With r2SCAN, we obtain for Va<sub>O</sub> (q = 0) in CuNb<sub>2</sub>O<sub>6</sub> (Pbcn, orthorhombic) a change in net magnetic moment per vacancy of 0.97 μ_B.
Calculations on Va<sub>S</sub> (q = 0) in K<sub>12</sub>BaY<sub>13</sub>BiS<sub>25</sub> (P1, triclinic) with r2SCAN yield a change in net magnetic moment per vacancy of 0.00 μ_B.
With r2SCAN, we obtain for Va<sub>S</sub> (q = 0) in K<sub>3</sub>LiMgNiAs<sub>2</sub>S<sub>2</sub> (P222<sub>1</sub>, orthorhombic) a change in net magnetic moment per vacancy of 0.00 μ_B.
With r²SCAN+rVV10, we obtain for Va<sub>Sb</sub> (q = 0) in OsPt<sub>2</sub>Sb<sub>2</sub>As<sub>2</sub>Te<sub>2</sub> (Pbca, orthorhombic) a change in net magnetic moment per vacancy of 0.00 μ_B.
With r²SCAN+rVV10, we obtain for Va<sub>Li</sub> (q = 0) in LiIn<sub>2</sub>GaSb<sub>2</sub>Te<sub>2</sub> (P-4m2, tetragonal) a change in net magnetic moment per vacancy of 0.00 μ_B.
With r2SCAN, we obtain for Va<sub>Ir</sub> (q = 0) in Y<sub>3</sub>IrSn<sub>2</sub> (Pnma, orthorhombic) a change in net magnetic moment per vacancy of 1 μ_B.
With r2SCAN, we obtain for Va<sub>Ni</sub> (q = 0) in W<sub>2</sub>NiRu (P4/mmm, tetragonal) a change in net magnetic moment per vacancy of 0.00 μ_B.
Calculations on a neutral Ag vacancy in Ag2MgSn3Se2S6 (R-3m) with r2SCAN yield a change in net magnetic moment per vacancy of 1 μ_B.